Task: estimate the r2SCAN result for tetragonal K5NpO4(O2)2 [No. 82].
Answer: volume 16.5 Å³ per atom

Task: estimate the r2SCAN result for tetragonal ordered TiTa0.5Nb0.5 [No. 123].
Answer: interband ε2 (0.5 eV) 81, interband ε2 (0.75 eV) 61, interband ε2 (1 eV) 59, interband ε2 (1.25 eV) 29, interband ε2 (1.5 eV) 17 and interband ε2 (2 eV) 12

Q: What does r2SCAN give for hexagonal PrPdSb [No. 194]?
A: The volume is 24.9 Å³ per atom.

Task: estimate the r2SCAN result for Sc6O5N [C2/m].
Answer: field gradient Vzz (N) 0.06 ×10²¹ V/m², field gradient's asymmetry (N) 0.27, quadrupole coupling size (N) 0.030 MHz and highest NQR line (N) 0.024 MHz

Q: What does r2SCAN+U give for monoclinic Li2VF5 [No. 15]?
A: The nearest neighbours (Li–F) is 1.87 Å and the nearest neighbours (V–F) is 1.91 Å.

Task: estimate the r2SCAN result for Tl3PuF7 [Cm].
Answer: hole mass (along c) 14 m_e, hole mass (along b) 16 m_e and hole mass (normal to the bc plane) 30 m_e

Q: What does HSE06 give for C5H9Cl5MoNO2 [P21]?
A: The calculated band gap is 3.00 eV.

Q: What does r2SCAN give for SrAuZn2In [I4mm]?
A: The mean Bader basin volume (Sr) is 20.1 Å³, the mean Bader basin volume (Au) is 29.3 Å³, the mean Bader basin volume (Zn) is 18.5 Å³ and the mean Bader basin volume (In) is 27.4 Å³.

Q: What does r2SCAN+U give for triclinic V2OF5 [No. 1]?
A: The energy above hull is 1 meV/atom and the density is 3.52 g/cm³.

Task: estimate the r2SCAN shifted to the HSE06 gap result for Rb3Cm(PO4)2 [P-3m1].
Answer: refractive index at long wavelengths 1.61, electronic permittivity 2.60, refractive index at 589 nm 1.63, birefringence at long wavelengths 0.005, birefringence at 589 nm 0.006 and Abbe number 72

Q: What does r2SCAN+U+rVV10 give for trigonal KMnAsCl6 [No. 149]?
A: The formation energy is -1.37 eV per atom.

Q: What does r2SCAN give for cubic VIrCuGa [No. 216]?
A: The mean Bader charge (V) is 1.20 e, the mean Bader charge (Ir) is -1.56 e, the mean Bader charge (Cu) is -0.07 e and the mean Bader charge (Ga) is 0.42 e.

Task: estimate the HSE06 result for SrY4Si3O13 [P63].
Answer: calculated band gap 6.50 eV

Q: What does r2SCAN+rVV10 give for rhombohedral Na4MnPu3Se8 [No. 166]?
A: The states at Fermi level with spin-orbit coupling is 0.56 per eV per atom.

Q: What does r2SCAN give for Pd3AgAu4 [C2/m]?
A: The interband ε2 (0.5 eV) is 33, the interband ε2 (0.75 eV) is 32, the interband ε2 (1 eV) is 32, the interband ε2 (1.25 eV) is 24, the interband ε2 (1.5 eV) is 21 and the interband ε2 (2 eV) is 15.

Q: What does r2SCAN + SOC give for rhombohedral NaAgSn2Br6 [No. 146]?
A: The valence spin splitting is 27 meV, the valence spin splitting coefficient α is 0.34 eV Å, the conduction spin splitting is 120 meV and the conduction spin splitting coefficient α is 0.69 eV Å.